Computed values

rev-vdW-DF2 predicts that Ti2Pt2Se5Te3 in P3m1 has a density of states within about 0.4 eV of the Fermi level of 0.538 states/eV per atom.
PBEsol gives MgSc2Fe in P4/mmm a calculated band gap of 0.0 eV.
r2SCAN predicts that Nb4W2CoCu in R-3m has a density of 11.17 g/cm³, a mean distance to the nearest neighbour of 2.731 Å, a lattice constant a of 4.490 Å, a lattice constant c of 22.02 Å and a mean distance from the Co site to its 8 nearest neighbours of 2.735 Å.
HSE06 gives Pb5CdSeTe5 in P3m1 (under biaxial strain of -1.6% in the (0001) plane) a lattice constant a of 4.444 Å, a lattice constant c of 22.42 Å, a density of 8.077 g/cm³, a mean distance to the nearest neighbour of 3.143 Å, a shortest distance from Pb to its first shell of neighbours of 3.087 Å and a longest distance from Pb to its first shell of neighbours of 3.253 Å.
r2SCAN gives SnGe3Pb6 in Imm2 a volume of 35 Å³/atom.
PET-OMat-S+D3(BJ) (machine-learned potential) gives LiScSeTe in R3m an energy of formation of -1.1 eV/atom.
HSE06 predicts that TiInBr6 in R-3 has a volume of 29 Å³/atom.
HSE06 predicts that V2SnO6 in P-31m (AFM, alternating (0001) planes) has a largest spin moment on one atom of 0.973 μB.
PET-OMat-S (machine-learned potential) predicts that Au2Al2C3 in R3m (remark: without LO-TO splitting) has a top optical phonon of 646 cm-1.
HSE06 predicts that Mg2Mn2S3Te in R3m has a largest spin moment on one atom of 4.516 μB.
HSE06 gives Ag4Cl2IBr in I-4 a lattice constant a of 6.229 Å, a lattice constant c of 12.59 Å, a density of 4.824 g/cm³ and a mean distance to the nearest neighbour of 2.672 Å.
LDA predicts that Hf5Fe4Ge in P4/mmm has a volume of 15 Å³/atom.
mBEEF predicts that FeCoPt in P63/mmc (3 GPa) has a net moment of 1.7 μB/atom.
r²SCAN+rVV10 predicts that CdI3 in C2 (+0.8% biaxial strain in the (100) plane) has a median energy of the optical transitions of 5.320 eV.
MS-PBEl predicts that Ti4ZnSiC2 in P-6m2 has a density of states within about 0.2 eV of the Fermi level of 0.447 states/eV per atom.
MACE-MPA-0 (machine-learned potential) predicts that BaSrIn2 in R3m has a bulk modulus of 14 GPa.
BEEF-vdW predicts that Pd8Se7S in P1 (4.5 GPa) (remark: doubtful: the average over energy may be far from the value at the Fermi level itself, and can even change the other way) has a density of states within about 0.4 eV of the Fermi level of 0.348 states/eV per atom.
r2SCAN predicts that CsAgO2 in Cmcm has a density of 4.684 g/cm³, a mean distance to the nearest neighbour of 2.243 Å, a lattice constant a of 5.082 Å, a lattice constant b of 12.74 Å, a lattice constant c of 5.972 Å and a mean distance from the Cs site to its 6 nearest neighbours of 3.090 Å.
rVV10 gives YRu3AlSn in P-6m2 a density of states within about 0.4 eV of the Fermi level of 1.128 states/eV per atom.
mBJ gives Mg3Nb2O8 in C2/m (remark: doubtful) a hole mass (harmonic mean over directions) of 3.506 m_e.
HSEsol gives Mg3PdAu5Zn3 in Imm2 (+1% [100] uniaxial strain) a calculated band gap of 0.0 eV.
RPA@r²SCAN gives RuPN in Pmn21 (ordered variant in Pm) an energy relative to the Pmn21 order of 13.15 meV/atom.
MVS gives MoRuCo2 in I4/mmm a density of states within about 0.2 eV of the Fermi level of 1.183 states/eV per atom and a mean Fermi velocity of 2.604 10⁵ m/s.
PBEsol predicts that Hf3Ta2C3N2 in I4/mmm has an elastic constant C33 of 616.2 GPa, an elastic constant C44 of 162.5 GPa, a Poisson's ratio (Hill average) of 0.227, a longitudinal speed of sound in a polycrystal of 6.307 km/s, a transverse speed of sound in a polycrystal of 3.747 km/s and an elastic Debye temperature of 549.1 K.
r2SCAN predicts that SbNO2Cl6 in Cmmm (remark: doubtful: it includes the strain energy of another functional's geometry) has an energy of formation of -0.5 eV/atom.
Stillinger-Weber (force field) gives Zn2Cd2S2SeTe in Amm2 a volume of 25 Å³/atom.
r²SCAN+rVV10 predicts that CrSiO3 in Pmma (remark: not the ground state) has a mean electron mass of 0.57 m_e.
r2SCAN gives Fe7Co5PdNi in P4mm a net moment of 2.2 μB/atom.
HSE06 predicts that WCo4Au4 in Cm has a density of states within about 0.2 eV of the Fermi level of 0.414 states/eV per atom, a spin polarisation near the Fermi level of -5.66 % and a largest spin moment on one atom of 2.314 μB.
PBEsol gives KAgC2N2 in R-3m a hole mass (harmonic mean over directions) of 2.606 m_e.
PBEsol gives Mg2Hg2S3Se in Cmm2 (remark: doubtful) a mean electronic relative permittivity of 6.883 and a long-wavelength refractive index (mean over directions) of 2.624.
HSEsol predicts that PtPdAgGa in P4mm has a volume of 15 Å³/atom.